First-principles data

compound & space group & system & method & remark & result & expt. \\
\hline
Al$_4$ZnO$_7$ & C2/c & neutral oxygen vacancy (site 1 of 4), 48-atom supercell & DFT-HSE06 & - & calculated widest gap near the Fermi level 3.543 eV; calculated gap between filled and empty levels 3.543 eV & - \\
cubic WO$_3$ & - & - & DD-PBE0 & - & calculated widest gap near the Fermi level 1.463 eV; calculated gap between filled and empty levels 1.463 eV & WO3 (P21/c): band gap = 2.8 eV (n-type) \\
RuBiF$_6$ & R$\bar{3}$ & titanium incorporated on the ruthenium sublattice, 1 of 4 replaced & r²SCAN+D3(BJ)-ATM & doubtful: the moment doesn't fit the electron count, so bands are partly filled on this k-mesh & calculated widest gap near the Fermi level 0.460 eV; calculated gap between filled and empty levels 0.000 eV & - \\
Sn2PtS3Se3 & P3m1 & Ga substituting for Sn (site 1 of 2), 12.5% Ga & HSE06+D3(BJ) & doubtful & calculated widest gap near the Fermi level 0.456 eV; net spin moment of the cell 0.500 μB; largest spin moment on one atom 0.119 μB & - \\